Simulation summary

* hexagonal Ti2AlN (P63/mmc, hexagonal), (11-20) biaxial strain, ε = -1.5%: GGA-PBEsol density of states within about 0.2 eV of the Fermi energy 0.451 states/eV per atom, energy relative to the unstrained structure 7.309 meV atom⁻¹, mean biaxial stress (tension positive) -5.769 GPa